Calculated properties

FeBC (P63mc); optB86b-vdW; density of states within about 0.2 eV of the Fermi energy 0.464 states/eV per atom; spin polarisation of the electronic states near the Fermi level -27.10 %; max. atomic spin moment m<sub>s</sub> 2.458 μ_B
As1 Ir1 Ni1 (P4/nmm); LAK (remark: doubtful); density of states within about 0.2 eV of the Fermi energy 0.126 states/eV per atom
Ba2PbSnO6 (P4/mmm), +0.5% uniaxial strain along [110]; DFT-r2SCAN (remark: doubtful: the average over energy may be far from the value at the Fermi level itself, and can even change the other way); density of states within about 0.2 eV of the Fermi energy 0.193 states/eV per atom
MnP-type WP (Pnma); MS2; density of states within about 0.2 eV of the Fermi energy 0.394 states/eV per atom
B1 In2 Sb3 (P-3m1), -1% (11-20) biaxial strain; DFT-r2SCAN; density of states within about 0.2 eV of the Fermi energy 0.420 states/eV per atom; mean in-plane stress σ<sub>∥</sub> (positive = tensile) -0.920 GPa
Ge3 Ir1 La1 (I4mm), pressure: 2 GPa; DFT-r2SCAN; density of states within about 0.2 eV of the Fermi energy 0.287 states/eV per atom
HfRhSi (P-62m), on the lattice of HfRhGe; DFT-PBE; density of states within about 0.2 eV of the Fermi energy 0.646 states/eV per atom
LaNi3Pb2 (P6/mmm), at 4.5 GPa; DFT-PBEsol; density of states within about 0.2 eV of the Fermi energy 1.077 states/eV per atom
Pb1 Ta1 Te3 (P6<sub>3</sub>/mmc); DFT-PBE; density of states within about 0.2 eV of the Fermi energy 0.578 states/eV per atom
VAl3N (Pm-3m), on the lattice of VFe3N; LAK; density of states within about 0.2 eV of the Fermi energy 0.613 states/eV per atom; spin polarisation of the electronic states near the Fermi level -99.15 %; max. atomic spin moment m<sub>s</sub> 0.956 μ_B
Al2 I1 La2 (P6<sub>3</sub>/mmc), in the La<sub>2</sub>Ru<sub>2</sub>I lattice; DFT-PBE; density of states within about 0.2 eV of the Fermi energy 0.419 states/eV per atom
Cu3 Ni2 (C2/m), +2.4% (001) biaxial strain; DFT-r2SCAN (remark: doubtful); density of states within about 0.2 eV of the Fermi energy 0.738 states/eV per atom